First-principles data

crystal & symmetry & case & theory & energy of formation [eV per atom] \\
\hline
KThPt$_2$ & Pmmn, orthorhombic & - & r2SCAN+rVV10 & -0.78 \\
Al$_2$GeTe$_4$ & R$\bar{3}$m, rhombohedral & - & r2SCAN+rVV10 & -0.34 \\
YNbSi & I4/mmm & - & r²SCAN & -0.68 \\
VCo & P4/mmm & - & GGA-PBE & -0.14 \\
ThScGe & I4/mmm & - & r²SCAN & -0.72 \\
CuGa & P$\bar{3}$m1, trigonal & - & r²SCAN & -0.02 \\
Li$_4$Si$_2$S$_3$ & P$\bar{3}$m1, trigonal & - & r²SCAN & -1.11 \\
M-neodymium orthotantalate & - & - & r²SCAN & -3.50 \\
Pd & Fm-3m & no spin & GGA-PBE & 0.00 \\
NbS$_2$I$_2$ & P$\bar{1}$, triclinic & - & r2SCAN+rVV10 & -0.78 \\
Ag$_2$MgF$_4$ & I4/mmm, tetragonal & - & rev-vdW-DF2 & -2.10 \\
BaTaN$_2$ & R$\bar{3}$m, rhombohedral & - & GGA-PBE & -0.85 \\
ScInO$_3$ & R3c, rhombohedral & - & r²SCAN & -2.81 \\
Ba4RhPdAg2 & Pm & - & r²SCAN & -0.33 \\
Sc3PdO & Pm-3m & - & r²SCAN & -1.63 \\
VTcO6 & C2 & - & r2SCAN+rVV10 & -1.81 \\